DFT-LDA gives La-doped rocksalt AlN with 8.33% of the cation sites substituted (fully relaxed, single Al$_{44}$La$_{4}$N$_{48}$ SQS) (remark: the same calculation in r2SCAN+rVV10 missed its lab check) an energy relative to the wurtzite phase of 329.8 meV per formula unit. RPBE//rev-vdW-DF2 gives the decomposition of NH$_{3}$* to NH$_{2}$* + H* on the (110) surface of molybdenum precovered with ethylbenzene at 1.7 molecules per square nanometer (1.75 nm² cell, PhEt: ethylbenzene) (remark: not checked against measurements; the search may have missed a lower arrangement of the layer) a reaction energy (each species adsorbed separately) of -0.73 eV. ωB97M-V//r2SCAN+rVV10 predicts that the reaction O-H* + GaMe3 → O-GaMe2* + CH4 (first ligand exchange) on OH-covered wurtzite ZnO(0001) with 5.6 bridging OH groups per nm² (1.08 nm² surface cell) (remark: not checked against measurements; a more strongly bound state lies off this path; the polar slab has an unscreened field) has an adsorption energy before reaction (negative if bound) of -1.41 eV. scalar-relativistic r2SCAN predicts that an isolated pair of neutral F and Sc atoms (lowest electronic state found, positive if the Sc end is positive) has a dipole moment (0.4 Å apart) of 1.08 D, a dipole moment (0.45 Å apart) of 1.06 D, a dipole moment (0.5 Å apart) of 2.02 D, a dipole moment (0.6 Å apart) of 1.00 D, a dipole moment (0.7 Å apart) of 0.21 D and a dipole moment (0.8 Å apart) of -1.29 D. r²SCAN predicts that a gold-on-hafnium substitution in monoclinic HfO$_{2}$ has a distance from the Au atom to its nearest neighbour, O (charge -3) of 1.99 Å and a displacement of the Au atom from the lattice site (charge -3) of 1.24 Å. r2SCAN+rVV10 predicts that a vacuum-separated ZrO$_{2}$ (111) slab containing 10 cation planes and constructed from the non-centrosymmetric orthorhombic structure (space group Pca2_1) (bulk polarization along c, pristine surfaces) (remark: not checked against measurements) has a mean bond length in cation layer 1 (counted from the polarization's positive face) of 2.112 Å, a mean bond length in cation layer 2 (counted from the polarization's positive face) of 2.139 Å, a mean bond length in cation layer 3 (counted from the polarization's positive face) of 2.141 Å, a mean bond length in cation layer 4 (counted from the polarization's positive face) of 2.139 Å, a mean bond length in cation layer 5 (counted from the polarization's positive face) of 2.138 Å and a mean bond length in cation layer 6 (counted from the polarization's positive face) of 2.138 Å. DFT-LDA gives MgO in the rock-salt structure with Be occupying 1 of the 16 Mg sites in the cell ((111) film at -2% biaxial strain, space group Cm, pseudocubic axes a ≤ b ≤ c, single domain at 0 K and fixed strain) (remark: not checked against measurements; r2SCAN+rVV10 misses the rise in permittivity seen in real (Be,Mg)O films) a permittivity between fields of ±1 MV/cm (normal to the film) of 10.3, a polarization induced by 1 MV/cm (normal to the film, in the stiffer sense) of 0.82 μC/cm² and an energy density stored at 1 MV/cm (normal to the film, in the stiffer sense) of 0.41 J/cm³. LDA + Landauer transport predicts that cobalt at the Σ13 (431) symmetric tilt boundary about the [$\bar{1}$11] axis in fcc copper (substitutional at Cu site, 3.07 solute atoms/nm²) (remark: the same calculation in r2SCAN missed its lab check on pure metals' clean boundaries; the functionals differ widely on the added resistance; what a magnetic solute adds depends strongly on the functional; may not be converged) has a specific resistance added to the clean boundary's of 0.305 fΩ m², a specific resistance of 0.442 fΩ m², a mean electron reflection probability of 33.9 % and a Landauer conductance per area of 0.7668 ×10¹⁵ S/m².